Compound  Symmetry  Functional  Calculated minimum direct energy gap [eV]
K2CdTe2  Ibam  r2SCAN  2.390